DFT results

## B1 C3 La3 in Cmcm
r2SCAN results
elastic constant (C11): 163 GPa
elastic constant (C12): 55.9 GPa
elastic constant (C13): 44.5 GPa
elastic constant (C22): 149 GPa
elastic constant (C23): 92.8 GPa
elastic constant (C33): 155 GPa

## Fe1 Mn2 O9 Sr3 in P3̄m1
r²SCAN+U results
elastic constant (C11): 315 GPa
elastic constant (C12): 103 GPa
elastic constant (C13): 101 GPa
elastic constant (C33): 308 GPa
elastic constant (C44): 105 GPa
elastic constant (C14): -0.6 GPa

## O9 P2 Pb4 in P2₁/c
r2SCAN results
elastic constant (C11): 84.2 GPa
elastic constant (C12): 18.1 GPa
elastic constant (C13): 13.7 GPa
elastic constant (C22): 80.4 GPa
elastic constant (C23): 14.9 GPa
elastic constant (C33): 50.2 GPa

## Hf3 Ni1 Pt2 Zn3 in P6̄2m
r2SCAN results
elastic constant (C11): 223 GPa
elastic constant (C12): 131 GPa
elastic constant (C13): 148 GPa
elastic constant (C33): 175 GPa
elastic constant (C44): 82.0 GPa

## P1 Rh1 Se1 in P2₁/c
r2SCAN results
elastic constant (C44): 80.4 GPa
elastic constant (C55): 60.4 GPa
elastic constant (C66): 88.6 GPa
elastic constant (C15): 12.5 GPa
elastic constant (C25): -1.9 GPa
elastic constant (C35): -14.7 GPa

## Sn11 Y5 in Immm
r2SCAN results
elastic constant (C44): 31.8 GPa
elastic constant (C55): 36.0 GPa
elastic constant (C66): 60.1 GPa

## Pt1 Si3 V12 in Pmmm
r2SCAN results
elastic constant (C11): 353 GPa
elastic constant (C12): 139 GPa
elastic constant (C13): 149 GPa
elastic constant (C22): 380 GPa
elastic constant (C23): 128 GPa
elastic constant (C33): 374 GPa

## Ga5 Sc1 Zn1 in P4/mmm
r2SCAN results
elastic constant (C11): 99.6 GPa
elastic constant (C12): 45.2 GPa
elastic constant (C13): 69.8 GPa
elastic constant (C33): 97.6 GPa
elastic constant (C44): 28.5 GPa
elastic constant (C66): 16.8 GPa

## Al1 Au1 Te1 in C2/m
r²SCAN+rVV10 results
elastic constant (C11): 93.2 GPa
elastic constant (C12): 46.2 GPa
elastic constant (C13): 30.5 GPa
elastic constant (C22): 110 GPa
elastic constant (C23): 21.7 GPa
elastic constant (C33): 20.6 GPa

## Ca3 P4 Si2 in P2₁/c
r2SCAN results
elastic constant (C44): 54.7 GPa
elastic constant (C55): 53.3 GPa
elastic constant (C66): 43.0 GPa
elastic constant (C15): -9.1 GPa
elastic constant (C25): 9.6 GPa
elastic constant (C35): -2.4 GPa

## beta-magnesium chloride in P3̄m1
r²SCAN+rVV10 results
elastic constant (C11): 77.6 GPa
elastic constant (C12): 19.7 GPa
elastic constant (C13): 7.5 GPa
elastic constant (C33): 24.6 GPa
elastic constant (C44): 5.9 GPa
elastic constant (C14): -1.7 GPa

## B3 Rh1 W3 in Cmcm
r2SCAN results
elastic constant (C11): 546 GPa
elastic constant (C12): 264 GPa
elastic constant (C13): 253 GPa
elastic constant (C22): 526 GPa
elastic constant (C23): 235 GPa
elastic constant (C33): 527 GPa

## Sc3Co2NiSn3 in P-62m
r2SCAN results
elastic constant (C11): 200 GPa
elastic constant (C12): 65.2 GPa
elastic constant (C13): 82.1 GPa
elastic constant (C33): 139 GPa
elastic constant (C44): 78.2 GPa

## Ca3 Mg11 in Immm
r2SCAN results
elastic constant (C44): 12.9 GPa
elastic constant (C55): 17.3 GPa
elastic constant (C66): 19.7 GPa

## Al2 Ge3 Sr3 in Cmcm
r2SCAN results
elastic constant (C44): 31.4 GPa
elastic constant (C55): 32.7 GPa
elastic constant (C66): 19.6 GPa

## Cu1 O7 S2 in P1̄
r2SCAN results
elastic constant (C11): 60.3 GPa
elastic constant (C12): 23.7 GPa
elastic constant (C13): 36.9 GPa
elastic constant (C22): 59.6 GPa
elastic constant (C23): 26.5 GPa
elastic constant (C33): 81.5 GPa

## calcium hypophosphite in C2/c
r²SCAN+rVV10 results
elastic constant (C11): 22.6 GPa
elastic constant (C12): 18.8 GPa
elastic constant (C13): 15.4 GPa
elastic constant (C22): 58.0 GPa
elastic constant (C23): 14.1 GPa
elastic constant (C33): 36.0 GPa

## Mn1 N4 Sr1 Ta2 in Cmcm
r2SCAN results
elastic constant (C44): 114 GPa
elastic constant (C55): 115 GPa
elastic constant (C66): 148 GPa

## Ag1 Al2 Ga1 La1 in Imm2
r2SCAN results
elastic constant (C11): 138 GPa
elastic constant (C12): 38.6 GPa
elastic constant (C13): 57.6 GPa
elastic constant (C22): 140 GPa
elastic constant (C23): 59.8 GPa
elastic constant (C33): 142 GPa

## Nb12 Sn3 V1 in Pmmm
r2SCAN results
elastic constant (C44): 54.0 GPa
elastic constant (C55): 48.6 GPa
elastic constant (C66): 58.1 GPa

## Co1 F8 Y2 in C2/m
r²SCAN+U results
elastic constant (C46): 14.5 GPa

## Cu1 F5 In1 in C2/c
r2SCAN results
elastic constant (C11): 156 GPa
elastic constant (C12): 30.2 GPa
elastic constant (C13): 65.1 GPa
elastic constant (C22): 100 GPa
elastic constant (C23): 77.7 GPa
elastic constant (C33): 175 GPa

## NiO2F in P-1
r²SCAN+U+rVV10 results
elastic constant (C45): 0.0 GPa
elastic constant (C46): 0.3 GPa
elastic constant (C56): -0.1 GPa

## PdRhTe3 in Cmc21
r2SCAN results
elastic constant (C11): 152 GPa
elastic constant (C12): 77.8 GPa
elastic constant (C13): 75.3 GPa
elastic constant (C22): 147 GPa
elastic constant (C23): 76.0 GPa
elastic constant (C33): 136 GPa

## Ca2TeS in P63/mmc
r²SCAN+rVV10 results
elastic constant (C11): 90.6 GPa
elastic constant (C12): 29.8 GPa
elastic constant (C13): 30.9 GPa
elastic constant (C33): 93.4 GPa
elastic constant (C44): 40.6 GPa

## TaW in Fd-3m
r2SCAN results
elastic constant (C11): 382 GPa
elastic constant (C12): 198 GPa
elastic constant (C44): 65.9 GPa

## As1 Sc4 Se2 Sn1 in P2/m
r2SCAN results
elastic constant (C11): 139 GPa
elastic constant (C12): 45.3 GPa
elastic constant (C13): 51.7 GPa
elastic constant (C22): 134 GPa
elastic constant (C23): 53.5 GPa
elastic constant (C33): 131 GPa

## Cr1 O10 Si4 in P1̄
r²SCAN+U results
elastic constant (C11): 121 GPa
elastic constant (C12): 22.2 GPa
elastic constant (C13): 10.5 GPa
elastic constant (C22): 63.0 GPa
elastic constant (C23): 30.1 GPa
elastic constant (C33): 117 GPa

## C₁₀H₆O₄N₄ in Fmmm
r²SCAN+rVV10 results
elastic constant (C44): 62.2 GPa
elastic constant (C55): 1.4 GPa
elastic constant (C66): 1.1 GPa

## La1 Si4 Sr1 in I4̄m2
r2SCAN results
elastic constant (C11): 114 GPa
elastic constant (C12): 39.5 GPa
elastic constant (C13): 38.2 GPa
elastic constant (C33): 181 GPa
elastic constant (C44): 51.0 GPa
elastic constant (C66): 42.3 GPa

## Au1 Si1 V6 in Pm3̄
r2SCAN results
elastic constant (C11): 367 GPa
elastic constant (C12): 124 GPa
elastic constant (C44): 91.3 GPa

## Br5 C1 Pr3 in P1̄
r²SCAN+rVV10 results
elastic constant (C11): 49.1 GPa
elastic constant (C12): 12.9 GPa
elastic constant (C13): 10.8 GPa
elastic constant (C22): 51.6 GPa
elastic constant (C23): 12.7 GPa
elastic constant (C33): 44.2 GPa